DFT results

Crystal	Case	Theory	Remark	Result
Ag4 cluster on H-terminated Si(111) (one H per top Si atom)	-	r²SCAN+rVV10	this method missed its lab check; reactions weren't searched for, so a lower one may exist	energy of the configuration with broken surface bonds relative to the lowest-energy intact one -0.70 eV
amorphous In-Ga mixed oxide with a molar In-to-Ga ratio of 3:1	O atom (bonded to 2 In and 1 Ga; 3.28 Å from the defect) at an O vacancy (charge 0; the missing O was bonded to 4 In; nearest metals In at 1.8 Å, In at 2.2 Å, In at 2.3 Å, In at 2.4 Å and Ga at 3.6 Å)	r²SCAN	not checked against measurements; a learned potential made the glass; with the core hole its sign may differ	O 1s binding energy shift in the initial-state approximation, relative to the O mean in the pristine film 0.10 eV; O 1s binding energy shift in the initial-state approximation, relative to the same atom without the defect -0.32 eV